First-principles data

formula & space group & case & method & remark & result \\
\hline
MoZr5N5 & C2/m & - & LDA & doubtful: it includes the strain energy of another functional's geometry & formation enthalpy -1.91 eV per atom \\
ZnGaNO & Pca21 & +3% uniaxial strain along [100], other dimensions held & PBEsol & - & electron effective mass 0.15 m0 \\
InSnAu$_{2}$Co & #156 & no spin & LDA & - & near-Fermi-level density of states (DOS, window half-width ≈ 0.4 eV) 0.773 states/eV per atom \\
CsScTe$_{2}$O$_{8}$ & #164 & - & GAM & - & formation enthalpy -1.45 eV per atom \\
C$_{13}$P$_{2}$ & #166 & - & PET-MAD-S 1.6 (machine-learned potential) & - & lowest optical phonon frequency at Γ (imaginary shown as negative) 333.0 cm⁻¹ \\
ZnFeMnMo & #216 & -1.5% biaxial strain in the (001) plane & CHGNet 0.3.0 (machine-learned potential) & - & total energy per atom referenced to zero strain 1.840 meV atom⁻¹; half-trace of the in-plane stress tensor (compression negative) -0.927 GPa \\
Ni$_{7}$Al & #10 & - & BEEF-vdW & - & near-Fermi-level density of states (DOS, window half-width ≈ 0.2 eV) 1.476 states/eV per atom; spin polarization near the Fermi level -65.18 %; largest local spin magnetic moment μ$_{spin}$ 0.590 μB \\
ordered SnS$_{0.25}$Te$_{0.75}$ & #160 & - & LDA & doubtful: it includes the strain energy of another functional's geometry & formation enthalpy -0.31 eV per atom \\
Zn$_{3}$PbS$_{2}$Se$_{2}$ & #25 & - & PBEsol & - & electron effective mass 0.37 m0 \\
TiPt$_{4}$SSe$_{9}$ & #156 & - & r²SCAN+rVV10 & - & B$_{0}$ 43 GPa \\
Ir2VAl & Fm-3m & - & PBEsol & - & net magnetization 0.48 Bohr magnetons per atom \\
MgTi4Ag2Zn & R-3m & - & r²SCAN & - & density 5.965 g cm⁻³; mean NN distance 2.681 angstrom; lattice parameter along the a axis 4.610 angstrom; lattice constant c 22.54 angstrom; mean distance between the Ti site and its first-shell neighbors 2.921 angstrom \\
Ni$_{5}$Pt$_{6}$Co & #71 & - & PBEsol & - & V/N 12.8 Å^3/atom \\
ordered SnS$_{0.4}$Te$_{0.6}$ & #166 & - & PBEsol & - & V/N 27.9 Å^3/atom \\
Ag2Ta2Se5S & Cm & - & HSE06 & doubtful & theoretical electronic band gap 0.30 eV \\
Zn$_{3}$Cd$_{3}$SSe$_{5}$ & #8 & - & Stillinger-Weber (force field) & - & lowest optical phonon frequency at Γ (imaginary shown as negative) 63.91 cm⁻¹ \\
Lu8O8H7F & R3m & at 5 GPa & HSE06 & - & theoretical direct band gap 4.353 eV; hole effective mass m$_{h}$* harmonically averaged over directions 1.115 m0 \\
SiO$_{2}$ & #180 & - & rigid-ion Morse (force field) & - & energy relative to the P41212 phase -46.20 meV atom⁻¹ \\
Ge$_{5}$Si$_{4}$C & #44 & +1.5% biaxial strain in the (001) plane & r²SCAN & - & theoretical electronic band gap 0.00 eV \\
α-Mg$_{2}$C$_{3}$ & - & -1% biaxial strain in the (001) plane & rSCAN & - & hole effective mass m$_{h}$* harmonically averaged over directions 1.266 m0; total energy per atom referenced to zero strain 1.844 meV atom⁻¹; half-trace of the in-plane stress tensor (compression negative) -2.128 GPa \\
GeSi$_{2}$ & #164 & +2.4% biaxial strain in the (0001) plane & BEEF-vdW & - & theoretical direct band gap 0.249 eV \\
Zn$_{2}$PbSeTe$_{2}$ & #156 & at 2 GPa & r²SCAN & - & theoretical electronic band gap 0.16 eV \\
AlCa$_{3}$O$_{4}$F & #140 & - & SevenNet-l3i5 (machine-learned potential) & - & Voigt–Reuss–Hill shear modulus 58.17 GPa; polycrystalline Young's modulus (Hill) 146.6 GPa; C11 161.2 GPa; C12 63.16 GPa; C13 63.33 GPa; C33 222.9 GPa \\
PtCr & #123 & -3% uniaxial strain along [001] & PBEsol & - & theoretical electronic band gap 0.00 eV \\